Calculated properties

CsVTeO5 (P2_1/c) by r2SCAN+rVV10 → shear elastic modulus 9 GPa, modulus of elasticity 23 GPa
WMoSe2S2 (P-6m2) by r2SCAN+rVV10 → shear elastic modulus 36 GPa, modulus of elasticity 89 GPa